First-principles data

Task: estimate the optPBE-vdW result for Ba3Ti2S7 [I4/mmm] (at 1 GPa).
Answer: calculated bandgap 0.00 eV

Q: What does MACE-MPA-0+D3(BJ) (machine-learned potential) give for AsSeCl [P2_1/m]?
A: The isotropic shear modulus μ (Hill approximation) is 8.44 GPa, the Hill Young's modulus EH is 22.27 GPa and the Poisson's ratio (Voigt–Reuss–Hill average) is 0.319.

Q: What does r2SCAN give for AlTaO4 [F-43m] (on the lattice of AlVO4)?
A: The lowest optical-branch frequency at the BZ center (negative for an imaginary mode) is -217.1 cm-1.

Task: estimate the PBEsol result for Zn2Cd3HgO6 [P1].
Answer: atomic volume 14.7 Å^3/atom

Q: What does RS-DDH give for GaAl2P3 [Imm2] (+1% biaxial strain in the (001) plane)?
A: The calculated bandgap is 2.11 eV.

Q: What does optB88-vdW give for SrCu2GeP [I4mm]?
A: The atomic volume is 18.3 Å^3/atom.

Q: What does MACE-MPA-0 (machine-learned potential) give for InGa5B2As8 [R3m]?
A: The formation energy from the elements is -0.07 eV per atom.

Task: estimate the r2SCAN result for TiV2Si6 [C222].
Answer: calculated bandgap 0.00 eV

Task: estimate the r2SCAN result for SrAg2SnSi [I4mm].
Answer: atomic volume 22.8 Å^3/atom

Q: What does PBEsol give for FrInO2 [I-42d] (-1% uniaxial strain along [100])?
A: The strain energy Es is 0.434 meV per atom and the longitudinal stress in uniaxial tension (+) or compression (−) is -0.620 GPa.

Q: What does rVV10 give for WTiS2Se2 [P-6m2] (remark: without LO-TO splitting)?
A: The ω_max(Γ) is 391 cm-1.

Q: What does r²SCAN+D4 give for InGaSe2 [Cc] (remark: doubtful)?
A: The average high-frequency dielectric constant is 9.445 and the zero-frequency electronic refractive index (directional average) is 3.073.

Q: What does PBEsol give for Bi2Sb4As3Se3 [P-1]?
A: The formation energy from the elements is -0.06 eV per atom.

Q: What does rVV10 give for SrBrI [C2/m]?
A: The atomic volume is 40.9 Å^3/atom.

Task: estimate the MACE-MPA-0 (machine-learned potential) result for Lu3Y2GaN6 [P-6m2].
Answer: atomic volume 15.7 Å^3/atom

Q: What does r2SCAN give for Fe2CoNiPd4P4 [I-42m]?
A: The lowest optical-branch frequency at the BZ center (negative for an imaginary mode) is 59.31 cm-1.

Task: estimate the LDA result for YIr2Sn [I4/mmm].
Answer: formation energy from the elements -0.59 eV per atom

Q: What does HSEsol give for MnZnSe2 [P-4m2] (remark: not the ground state)?
A: The magnetization M is 1.25 μB/atom.

Task: estimate the PBEsol+DMFT result for Ta2TiNb3 [R-3m].
Answer: largest local d moment surviving at long times in the paramagnet 0.143 μB, largest instantaneous d-electron local moment 1.732 μB and mass enhancement m*/m 1.069

Q: What does r²SCAN+SOC give for Pd2Fe7 [P-31m]?
A: The D(E) averaged from about 0.2 eV below to about 0.2 eV above EF is 0.560 states/eV per atom, the max. atomic spin moment ms is 3.009 μB and the largest absolute orbital contribution to an atom's magnetic moment is 0.053 μB.

Q: What does r²SCAN+D3(BJ) give for Al2B [P-3m1]?
A: The lowest optical-branch frequency at the BZ center (negative for an imaginary mode) is 278.4 cm-1.

Q: What does r²SCAN+rVV10 give for CuNiCrS4 [I222]?
A: The D(E) averaged from about 0.4 eV below to about 0.4 eV above EF is 0.552 states/eV per atom, the highest zone-center phonon frequency of the computed cell is 490.6 cm-1 and the enthalpy of mixing ΔH_mix from the I-42m end members Cu2CrS4 and Ni2CrS4 is 7.029 meV per atom.

Task: estimate the r2SCAN result for RaCu2Cl6 [Immm] (on the lattice of RaAg2Cl6).
Answer: lowest optical-branch frequency at the BZ center (negative for an imaginary mode) -59.90 cm-1

Q: What does PBEsol give for Mg2LaPt2 [I4/mmm]?
A: The formation energy from the elements is -0.84 eV per atom.